Task: estimate the transition-state theory on HSE06-D3(BJ)//r²SCAN+rVV10 result for the reaction [C7H5O2]* + Ru(tmm)(CO)3 → [C7H5O2]Ru(tmm)(CO)2* + CO (Ru(tmm)(CO)3 = tricarbonyl(trimethylenemethane)ruthenium) at a full inhibitor layer of benzoic acid (bound by PhCOOH + OH* → C7H5O2* + H2O; 3.4 per nm²) on OH-terminated amorphous SiO2 (4.1 OH nm⁻²) (1.45 nm² cell, gas at 10 Pa) (remark: not checked against measurements; one patch of a glass that a learned potential made; the slab has a lower form; with estimated vibrations).
Answer: Arrhenius activation energy of the surface reaction starting from the adsorbed state at 250 °C 1.92 eV, log10[k(250 °C)/s⁻¹] for the adsorbed precursor state reacting -6.6, log10 of the back-reaction rate constant in s⁻¹ at 250 °C 8.1 and log10 of the reactive sticking coefficient at 250 °C -19.8

Q: What does transition-state theory on rev-vdW-DF2//r²SCAN+rVV10 give for the reaction Ru(tmm)(CO)3 → Ru(tmm)(CO)2* + CO* (Ru(tmm)(CO)3 = tricarbonyl(trimethylenemethane)ruthenium) on bare Cu(100) (1.01 nm² cell, gas at 10 Pa) (remark: this method missed its lab check on sticking probabilities; a higher saddle may lie on the way; the adsorbed molecule has a nearly broken bond)?
A: The Arrhenius activation energy of the surface reaction starting from the adsorbed state at 250 °C is 0.85 eV, the log10[k(250 °C)/s⁻¹] for the adsorbed precursor state reacting is 4.5 and the log10 of the forward rate per site in s⁻¹ at 250 °C, ignoring the reverse reaction is 3.8.

Task: estimate the transition-state theory on ωB97M-V//r²SCAN+rVV10 result for the reaction [C6H6N]* + HfCl4 → Cl* + [C6H6N]HfCl3 at a full inhibitor layer of aniline (bound by aniline + OH* → C6H6N* + H2O; 3.3 per nm²) on hexagonal La2O3(0001) surface with a hydroxyl density of 10.0 OH/nm² (1.20 nm² cell, gas at 10 Pa) (remark: not checked against measurements; from a constrained structure, not a true saddle; the constraint may raise the top; the products lie above the transition state; the slab has a lower form; the surface has many forms, and lower ones may exist; with estimated vibrations).
Answer: Arrhenius activation energy of the surface reaction starting from the adsorbed state at 250 °C 0.27 eV, log10[k(250 °C)/s⁻¹] for the adsorbed precursor state reacting 10.5 and log10 of the reactive sticking coefficient at 250 °C -0.5

Q: What does transition-state theory on optB88-vdW//r²SCAN+rVV10 give for the reaction [C2H5S]* + Mo(CO)6 → [C2H5S]Mo(CO)5* + CO at a full inhibitor layer of diethyl sulfide (bound by Et2S → C2H5S* + C2H5*; 2.6 per nm²) on bare Mo(110) (1.54 nm² cell, gas at 10 Pa) (remark: not checked against measurements; from a constrained structure, not a true saddle; with estimated vibrations)?
A: The Arrhenius activation energy of the surface reaction starting from the adsorbed state at 250 °C is 1.04 eV, the log10[k(250 °C)/s⁻¹] for the adsorbed precursor state reacting is -1.0, the log10 of the back-reaction rate constant in s⁻¹ at 250 °C is 9.2 and the log10 of the reactive sticking coefficient at 250 °C is -12.2.

Task: estimate the transition-state theory on optB88-vdW//r²SCAN+rVV10 result for the reaction [C4H6O2]H* + RuO4 → [C4H6O2]ORuO2(OH)* at a full inhibitor layer of butanoic acid (bound by nPrCOOH → C4H7O2* + ½ H2; 6.3 per nm²) on bare ruthenium(0001) (1.57 nm² cell, gas at 10 Pa) (remark: not checked against measurements; an unconfirmed saddle; the adsorbed precursor is ionized, so this holds only at about one per cell; with estimated vibrations).
Answer: Arrhenius activation energy of the surface reaction starting from the adsorbed state at 250 °C 1.35 eV and log10[k(250 °C)/s⁻¹] for the adsorbed precursor state reacting -2.1

Q: What does transition-state theory on HSE06-D3(BJ)//r²SCAN+rVV10 give for the reaction O-H* + HfCl4 → O-HfCl3* + HCl at a full inhibitor layer of (dimethylamino)trimethylsilane (bound by SiMe3(NMe2) + H* → SiC3H9* + C2H7N; 3.3 per nm²), less one molecule per cell, on Si0.5Ge0.5(100) carrying OH on the Si and H on the Ge of each dimer, alternately on either side of the row (1.22 nm² cell, gas at 10 Pa) (remark: not checked against measurements; one random arrangement of the alloy; with estimated vibrations)?
A: The Arrhenius activation energy of the surface reaction starting from the adsorbed state at 250 °C is 0.86 eV, the log10[k(250 °C)/s⁻¹] for the adsorbed precursor state reacting is 4.8, the log10 of the back-reaction rate constant in s⁻¹ at 250 °C is 10.9 and the log10 of the reactive sticking coefficient at 250 °C is -1.0.

Task: estimate the transition-state theory on rev-vdW-DF2//r²SCAN+rVV10 result for the reaction Ge2H6 → GeH3* + GeH3* on bare Ge(100) slab with buckled Ge–Ge dimers in p(2×2) periodicity (1.28 nm² cell, gas at 10 Pa) (remark: this method missed its lab check on sticking probabilities; a lower path may exist; an approximate top, which may be no true saddle).
Answer: Arrhenius activation energy of the surface reaction starting from the adsorbed state at 250 °C 0.57 eV, log10[k(250 °C)/s⁻¹] for the adsorbed precursor state reacting 6.7, log10 of the back-reaction rate constant in s⁻¹ at 250 °C -4.8 and log10 of the reactive sticking coefficient at 250 °C -5.3

Q: What does transition-state theory on optB88-vdW//r²SCAN+rVV10 give for the reaction Mo(CO)6 → Mo(CO)5* + CO* on H-terminated Co(0001) with one H atom in every fcc hollow (0.84 nm² cell, gas at 10 Pa) (remark: r2SCAN+rVV10 missed its lab check on sticking probabilities; another reaction may be faster)?
A: The Arrhenius activation energy of the surface reaction starting from the adsorbed state at 250 °C is 1.24 eV, the log10[k(250 °C)/s⁻¹] for the adsorbed precursor state reacting is 0.1, the log10 of the back-reaction rate constant in s⁻¹ at 250 °C is 5.9 and the log10 of the forward rate per site in s⁻¹ at 250 °C, ignoring the reverse reaction is -8.2.

Task: estimate the transition-state theory on optB88-vdW//r²SCAN+rVV10 result for the reaction [C4H9S]* + WCl5 → Cl* + [C4H9S]WCl4 at a full inhibitor layer of butanethiol (bound by BuSH → C4H9S* + ½ H2; 6.1 per nm²) on bare W(110) (1.48 nm² cell, gas at 10 Pa) (remark: not checked against measurements; a higher saddle may lie on the way; an inhibitor lifts off the surface, over an unknown barrier; from a constrained structure, not a true saddle; includes a rearrangement of the surface; the adsorbed precursor is ionized, so this holds only at about one per cell; the top may be a constrained point on the way into the layer; with estimated vibrations).
Answer: Arrhenius activation energy of the surface reaction starting from the adsorbed state at 400 °C 2.69 eV and log10[k(400 °C)/s⁻¹] for the adsorbed precursor state reacting -7.5

Task: estimate the transition-state theory on HSE06-D3(BJ)//r²SCAN+rVV10 result for the reaction MoO2Br* + H2 → MoHO2* + HBr on AlN(0001), with NH2 on three in four of the top Al atoms and NH3 on the rest, carrying the product of N-H* + MoO2Br2 → N-MoO2Br* + HBr (1.00 nm² cell, gas at 10 Pa) (remark: not checked against measurements; an unconfirmed saddle; the polar slab has an unscreened field; the precursor's own reaction is doubtful; with estimated vibrations).
Answer: Arrhenius activation energy of the surface reaction starting from the adsorbed state at 250 °C 1.43 eV, log10[k(250 °C)/s⁻¹] for the adsorbed precursor state reacting -2.2 and log10 of the reactive sticking coefficient at 250 °C -14.8

Q: What does transition-state theory on rev-vdW-DF2//r²SCAN+rVV10 give for the reaction MoCl5 → MoCl4* + Cl* at a full inhibitor layer of p-toluidine (bound by toluidine → C7H8N* + ½ H2; 5.6 per nm²) on clean TiN(100) surface (1.78 nm² cell, gas at 10 Pa) (remark: not checked against measurements; from a constrained structure, not a true saddle; the adsorbed precursor is ionized, so this holds only at about one per cell; the top may be a constrained point on the way into the layer; with estimated vibrations)?
A: The Arrhenius activation energy of the surface reaction starting from the adsorbed state at 400 °C is 7.17 eV and the log10[k(400 °C)/s⁻¹] for the adsorbed precursor state reacting is -42.9.

Q: What does transition-state theory on rev-vdW-DF2//r²SCAN+rVV10 give for the reaction [C8H11O2Si]* + Mo(CO)6 → [C8H11O2Si]Mo(CO)5* + CO at a full inhibitor layer of trimethoxy(phenyl)silane (bound by SiPh(OMe)3 + H* → SiC8H11O2* + CH4O; 1.8 per nm²) on OH-terminated amorphous Al2O3 (7.2 OH nm⁻²) (1.11 nm² cell, gas at 10 Pa) (remark: not checked against measurements; one patch of a glass that a learned potential made; the slab has a lower form; with estimated vibrations)?
A: The Arrhenius activation energy of the surface reaction starting from the adsorbed state at 250 °C is 1.32 eV, the log10[k(250 °C)/s⁻¹] for the adsorbed precursor state reacting is 0.2, the log10 of the back-reaction rate constant in s⁻¹ at 250 °C is 8.2 and the log10 of the reactive sticking coefficient at 250 °C is -13.1.

Task: estimate the transition-state theory on rev-vdW-DF2//r²SCAN+rVV10 result for the reaction [C6H5N]H* + Ru(EtCp)2 → [C6H5N]Ru(EtCp)* + EtCpH (Ru(EtCp)2 = bis(ethylcyclopentadienyl)ruthenium) at a full inhibitor layer of aniline (bound by aniline → C6H6N* + H*; 1.7 per nm²) on HfO2 (amorphous, bare surface) (1.19 nm² cell, gas at 10 Pa) (remark: not checked against measurements; crowded by its periodic images; one patch of a glass that a learned potential made; with estimated vibrations).
Answer: Arrhenius activation energy of the surface reaction starting from the adsorbed state at 250 °C 3.18 eV and log10[k(250 °C)/s⁻¹] for the adsorbed precursor state reacting -16.7

Q: What does transition-state theory on HSE06-D3(BJ)//r²SCAN+rVV10 give for the reaction Si-H* + MoO2(acac)2 → Si-(MoO2(acac)2·H)* (MoO2(acac)2 = bis(acetylacetonato)dioxomolybdenum) on Si(100)-(2×1):H with one H per dimer atom (2.36 nm² cell, gas at 10 Pa) (remark: r2SCAN+rVV10 missed its lab check on sticking probabilities; a spin crossing wasn't calculated; the path was followed in a higher electronic state)?
A: The Arrhenius activation energy of the surface reaction starting from the adsorbed state at 250 °C is 1.09 eV, the log10[k(250 °C)/s⁻¹] for the adsorbed precursor state reacting is 1.3, the log10 of the back-reaction rate constant in s⁻¹ at 250 °C is -8.3 and the log10 of the reactive sticking coefficient at 250 °C is -7.6.

Task: estimate the transition-state theory on HSE06-D3(BJ)//r²SCAN+rVV10 result for the reaction MoO2(acac)* + H2 → MoHO2* + Hacac on hydroxylated monoclinic ZrO2(-111), with 4.5 bridging OH per nm², carrying the product of O-H* + MoO2(acac)2 → O-MoO2(acac)* + Hacac (1.33 nm² cell, gas at 10 Pa) (remark: not checked against measurements).
Answer: Arrhenius activation energy of the surface reaction starting from the adsorbed state at 250 °C 1.48 eV, log10[k(250 °C)/s⁻¹] for the adsorbed precursor state reacting -2.7, log10 of the back-reaction rate constant in s⁻¹ at 250 °C 7.0, Arrhenius activation energy for desorption of the gaseous product at 250 °C 0.69 eV, decadic logarithm of the rate constant for release of the gaseous product from the surface in s⁻¹ at 250 °C 11.2 and log10 of the reactive sticking coefficient at 250 °C -15.6

Q: What does transition-state theory on rev-vdW-DF2//r²SCAN+rVV10 give for the reaction O-H* + MoO2Br2 → O-MoO2Br* + HBr on model Ru native oxide: disordered RuO2 overlayer on Ru(0001), 3.8 OH per nm² (1.57 nm² cell, gas at 10 Pa) (remark: this method missed its lab check on sticking probabilities; includes a change of the surface's moments; its electronic state is in doubt; one patch of a glass that a learned potential made; the adsorbed molecule has a nearly broken bond)?
A: The Arrhenius activation energy of the surface reaction starting from the adsorbed state at 250 °C is 0.71 eV and the log10[k(250 °C)/s⁻¹] for the adsorbed precursor state reacting is 6.8.